Simulation summary

| compound | space group | system | functional | remark | result |
|---|---|---|---|---|---|
| amorphous Ga-Zn oxide (Ga:Zn = 5:1) | - | O atom (bonded to 2 Ga and 1 Zn at 1.83 to 1.88 Å), defect-free, quenched sample 8 | r2SCAN with semicore states | such values missed their lab check; a learned potential made the glass | ¹⁷O QCC (C_Q) 4.77 MHz |
| isolated cobalt adatom on the (110) surface of molybdenum subjected to 1.5% tensile biaxial strain | - | - | transition-state theory on RPBE with r2SCAN+rVV10's prefactor | not checked against measurements; functionals disagree on its spin | hopping rate per path in the easiest direction at 25 °C 100000 s⁻¹; hopping rate per path in the easiest direction at 100 °C 3.2e+06 s⁻¹; hopping rate per path in the easiest direction at 250 °C 1.6e+08 s⁻¹; hopping rate per path in the easiest direction at 400 °C 1.4e+09 s⁻¹ |
| amorphous gallium zinc oxide with an atomic Ga:Zn ratio of 1:1 | - | O atom (bonded to 2 Ga and 1 Zn; 3.94 Å from the defect) at an O vacancy (charge +2; the missing O was bonded to 2 Ga and 2 Zn; nearest metals Ga at 2.2 Å, Zn at 2.4 Å, Zn at 2.5 Å, Ga at 2.6 Å and Ga at 3.2 Å) | HSE06 on r2SCAN geometries | such values missed their lab check; a learned potential made the glass | ¹⁷O QCC (C_Q) 5.37 MHz |
| tetragonal germanium(IV) oxide | - | substitutional nickel on the germanium site, net magnetization 1 μB (q = -1), 2 μB (q = -2) | HISS | this method missed its lab check | charge-state transition level (1−/2−) referenced to the VBM 2.51 eV; charge-state transition level (1−/2−) under the CBM 2.53 eV |
| wurtzite Al0.67Sc0.33N(0001) film sandwiched between two Pt(111) electrodes under short-circuit boundary conditions | - | film 8 cation layers thick, zigzag-chain ordering of the rarer cation, fcc Pt coherently strained to the film, abrupt monodomain model, top electrode's interface-facing metal layer fully substituted by Al, P pointing toward the bottom interface | r2SCAN+rVV10 | not checked against measurements; an electrode reconstructed | top-interface electron Schottky barrier shift with respect to the unmodified interface 0.30 eV |
| amorphous indium zinc oxide with an atomic In:Zn ratio of 2:1 | - | O atom (bonded to 2 In and 1 Zn at 1.88 to 2.13 Å), pristine, quenched model 6 | LAK on r2SCAN geometries | such values missed their lab check; a learned potential made the glass | ¹⁷O QCC (C_Q) 5.23 MHz |
| amorphous In-Ga-Zn oxide (In:Ga:Zn = 2:1:1) | - | In atom (neighbours O at 2.08, 2.15, 2.18, 2.18, 2.22 and 2.30 Å; nearest metal Zn at 2.93 Å; 4.99 Å from the defect) at an O vacancy holding one H (charge 0; as H on metal; the missing O was bonded to 2 In and 1 Ga; nearest metals In at 1.7 Å, Ga at 2.0 Å, In at 2.2 Å, Zn at 3.8 Å and In at 3.9 Å) | HSE06 on r2SCAN geometries | not checked against measurements; a learned potential made the glass; it may ionize in a larger cell; this method's Ga and In couplings were 30 to 70% too small in two measured radicals; the isotropic part lacks core polarization; this form is never the stable one in HSE06 | isotropic hyperfine interaction with the indium-115 nucleus 20.0 MHz; ¹¹⁵In hyperfine coupling tensor principal component (smallest in magnitude) 18.8 MHz; principal value of A(¹¹⁵In) with the second-largest magnitude 19.0 MHz; principal ¹¹⁵In hyperfine coupling constant of greatest magnitude 22.2 MHz |
| Mo3Si | Pm-3n | Br trapped at a vacancy of Mo, Br next to 6 Mo and 3 Si | DFT-r2SCAN | rough, from a coarse k-mesh | relaxation volume 6.0 Å³ |
| hexagonal vanadium disilicide | P6_222 | sulfur trapped by the vanadium vacancy, sulfur with 6 Si and 1 V in its coordination shell | PBEsol on rescaled r2SCAN geometries | not checked against measurements | Eb of interstitial S to the vacancy (no ZPE, Eb > 0 for attraction) 3.82 eV; trapping energy of interstitial sulfur at the vacancy (positive if trapping is favourable, including r2SCAN zero-point energy) 3.83 eV |
| CuAu-ordered Ga0.5Al0.5As | - | interstitial palladium, ordered alloy, at the chemical-potential limit that minimizes the defect formation energy, μ_Pd = -0.75 eV referenced to the element | r2SCAN with HSE06 band edges | a lower state may be missing; the defect may not keep this charge in a larger cell; not checked against measurements | charge-state +2 formation energy (EF at the VB maximum) 2.06 eV |
| EtOH adsorbed on Ge(111), with one Cl on each top Ge atom | - | coverage 0.80 per nm², intact | RPBE-D3//r2SCAN+rVV10 | not checked against measurements | adsorption energy, negative when adsorption is favourable -0.24 eV |
| reaction 13/4 W(s) + Al(CH3)3(g) → 1/4 WAl4(s) + 3 WC(s) + 9/2 H2(g) | - | - | optB88-vdW//rev-vdW-DF2 | this method missed its lab check, putting depositions too far uphill | electronic energy of reaction -0.28 eV; reaction free energy ΔG(T = 200 °C, pi = 1 bar for each gas) -2.45 eV; reaction free energy ΔG(T = 300 °C, pi = 1 bar for each gas) -2.74 eV; reaction free energy ΔG(T = 400 °C, pi = 1 bar for each gas) -3.03 eV |
| sapphire (aluminum(III) oxide) | - | interstitial silver, lowest formation energy configuration for each q | DFT-r2SCAN | not checked against measurements | relaxation volume at charge +2, Fermi level at the top of the valence band 19.6 Å³; Ω_rel for q = +2 with EF at the conduction-band minimum 35.5 Å³ |
| hydroxylated (0001) slab of wurtzite ZnO (bridging OH: 5.6 nm⁻²) | - | Si atom (bonded to 2 H and 2 I, and to O of the surface) of intact adsorbed SiH2I2, surface coverage 0.92 nm⁻² | r2SCAN+rVV10 | the slab has an unscreened polarization field; at best metastable, as a reacted form is lower; a bond of the surface opens | shortest Si–H bond length 1.47 Å; maximum Si–H bond length 1.50 Å; shortest Si–I bond length 2.57 Å; maximum Si–I bond length 2.80 Å; Si(adsorbate)-O(surface) bond distance 1.73 Å; z coordinate relative to the highest non-hydrogen atom of the slab without adsorbate 1.7 Å |
| amorphous indium gallium oxide with an atomic In:Ga ratio of 3:1 | - | O atom (bonded to 3 In and 1 Ga; 2.74 Å from the defect) at interstitial H (charge -1; as H on metal; nearest metals In at 1.7 Å, In at 2.1 Å, In at 2.9 Å, Ga at 3.0 Å and In at 3.6 Å) | HSE06 on r2SCAN geometries | such values missed their lab check; a learned potential made the glass; usually not the lowest form at this charge; includes a lasting rearrangement of the glass | ¹⁷O QCC (C_Q) 3.08 MHz |
| clean Si0.5Ge0.5(001)-(2×1) surface, pseudomorphically strained to Si (−2.0% strain) | - | reaction N (adatom) + Si (top layer) → N (top layer) + Si (adatom) (an adatom's exchange into the top layer), 2.36 nm² surface cell | transition-state theory on r2SCAN+rVV10 | not checked against measurements; a bare dimer is flat rather than buckled in some state; may be too high, as neighbouring dimers tilt alike at a saddle; one random arrangement of the alloy | common logarithm of the rate constant in s⁻¹ for going from an intermediate over the barrier at 400 °C 3.8; common logarithm of the rate constant in s⁻¹ for going from an intermediate over the barrier at 600 °C 6.0; common logarithm of the rate constant in s⁻¹ for going from an intermediate over the barrier at 800 °C 7.4; common logarithm of the rate constant in s⁻¹ for going from an intermediate over the barrier at 1000 °C 8.3 |
| non-crystalline In2O3 | - | O atom (bonded to 4 In at 2.09 to 2.45 Å), pristine, quenched model 7 | LAK on r2SCAN geometries | such values missed their lab check; a learned potential made the glass; the sign means little, as η is near 1 | ¹⁷O QCC (C_Q) -2.55 MHz |
| the aqueous cleavage of the Si-Ge bond of SiH2F-GeH3 (a cluster model of SiGe) by F⁻ | - | 3 further explicit waters, etchant at 1 mol/L, associative path | ωB97M-V/SMD//B3LYP-D4 | this method missed its lab check; no saddle was found, so a constrained structure stands in for it | G(TS3, Si-O forming) − G(separated reactants) at 25 °C 28.5 kJ mol⁻¹ |
| CCCHCC(ads) → CCHCC(ads) + C(ads) on the mixed Al/Cu-terminated θ-CuAl2(101) surface | - | - | harmonic transition-state theory on RPBE//rev-vdW-DF2 | the saddle has no imaginary mode on a rigid slab; the barrier may be too low, as DFT didn't follow the whole path | log10 kf(200 °C) in s⁻¹ -4.9; log10 kf(300 °C) in s⁻¹ -1.8; log10 kf(400 °C) in s⁻¹ 0.4 |
| C-substituted GaSb (F-43m, 1.56% C occupancy on the Sb site, 2.7×10²⁰ cm⁻³) | - | periodically repeated neutral impurity, at the pure host's r2SCAN+rVV10 lattice constants, SOC not included | TASK on r2SCAN geometries | not checked against measurements | Fermi level penetration into the valence band (rigid bands of the pure host, same hole density) 0.175 eV; DOS(EF) of the pristine host under equivalent rigid-band hole doping 2.5e+21 per eV per cm³ |
| bare Au(111) | - | ordered monolayer of the alcohol C18H38O (R-OH → RO* + ½ H2, R = octadecyl), 5.49 molecules per nm², 2 per cell | rev-vdW-DF2 | this kind of calculation missed its lab check; such tilts were far too large; without the herringbone reconstruction | mean tilt angle θ of the tails relative to the surface normal 22 ° |
| the reaction AlH3(N(CH3)3)* → AlH3* + N(CH3)3* on Al-terminated RuAl(100) precovered with 1.9 dmbd per nm² | - | 1.61 nm² cell, dmbd: 2,3-dimethylbutadiene | RPBE//rev-vdW-DF2 | only an estimate, as no saddle converged | activation energy (Ea) relative to the adsorbed reactant state 0.57 eV; Ea,app (from the gas-phase reactant) -0.41 eV |
| V_O near the GeO2/Ge(111) interface | - | distance to interface 1 = 3.6 Å, in a-GeO2, Ge coordination number 2 | DFT-HSE06 | one site in one model | integrated spin density in charge state -1 1 Bohr magnetons; shortest Ge–Ge internuclear distance across the vacancy with defect charge q = -1 2.91 Å; maximum on-site spin moment from Hirshfeld partitioning, on Ge, charge state -1 0.29 Bohr magnetons |
| tetragonal tungsten silicide | I4/mmm | P_{i} migration, the diffusing phosphorus pushes a host silicon atom off its site and takes its place along the way | PBEsol on rescaled r2SCAN geometries | not checked against measurements; reaching this path from the most stable site may cost more | migration barrier for 3D diffusion without ZPE correction 1.29 eV; 3D diffusion barrier with r2SCAN zero-point correction 1.28 eV |
| wurtzite AlN | P63mc | O on N's site next to O on N's site, charge +1, spin 1/2, about Cs symmetry, nucleus: Al with 3 N at 1.85 to 1.88 Å and 1 O at 1.87 Å, 3.21 Å from the atom with the most spin, mean of 2 alike | DD-PBE0 on HSE06 geometries | this charge is never the stable one; the isotropic part lacks core polarization | isotropic hyperfine parameter a for ²⁷Al 26.6 MHz; ²⁷Al anisotropic hyperfine constant b (A∥ = a + 2b) 1.78 MHz |
| bare Rh(111) | - | band of the Rh-O stretch of O bonded to Mo and Rh (one mode per cell) at the reacting site after the step MoO2Cl* → MoO2* + Cl* (earlier: MoO2Cl2 dissociates at its bond to Cl), 1.0 nm² cell | DFT-PBEsol | the product may have lower forms | avg. bond length (stretching bonds) 2.077 Å |
| initially bare Ru(0001), after adsorbing 11.9 I per nm² | - | 0.76 nm² cell | r2SCAN+rVV10 | a rebuilt layer, which a real surface needn't reach; this method missed its lab check on level shifts | work function Φ 5.73 eV; change in work function from the unmodified surface 0.65 eV |
| Si2Cl6* dissociation to 2 SiCl3* on the Si termination of NbSi2(10-12), precovered with 3.9 Si per nm² | - | surface cell area 1.53 nm² | harmonic transition-state theory on RPBE//rev-vdW-DF2 | the search may have missed a lower arrangement of the layer; DFT didn't follow the whole path; the reactant is unbound in this method, so this means little | log10 kf(200 °C) in s⁻¹ 5.8; log10 kf(300 °C) in s⁻¹ 6.9; log10 kf(400 °C) in s⁻¹ 7.7 |
| beta-Si3N4 | P63/m | B on Si's site next to Hf on Si's site, charge 0, spin 1/2, about Cs symmetry, nucleus: Si with 4 N at 1.73 to 1.75 Å, 3.31 Å from the atom with the most spin, mean of 2 alike | r2SCAN on HSE06 geometries | - | net spin within the atom's Voronoi cell 0.000 electrons |
| 4H-carborundum | - | substitutional gallium on the silicon site complexed with interstitial oxygen, 4H polytype, charge 0, Cs symmetry, local vibrational mode: the 2nd highest of 2, mostly of atoms other than the defect's O | DFT-r2SCAN | - | harmonic frequency 1020 1/cm; harmonic LVM frequency ω with ¹³C instead of ¹²C at one C neighbor 1.36 Å from the defect O atom 990 1/cm |
| HfO2 | Pca21 | Al on Hf's site next to F on O's site, charge -1, spin 1/2, on the O site with 3 Hf at a mean 2.10 Å, about C1 symmetry, nucleus: Hf with 7 O at 2.06 to 2.27 Å, 3.46 Å from the atom with the most spin | r2SCAN on HSE06 geometries | this charge is never the stable one; the electron may be partly the host's own | net spin within the atom's Voronoi cell 0.060 electrons |
| one Nb adatom on unsupported monolayer 1H-MoS2 with both S sites of one vertical column occupied by O | - | at the top of the penetration barrier | r2SCAN+rVV10 | - | d_min(Nb–Mo) 2.55 Å; ΔE_def(sheet) 7.53 eV |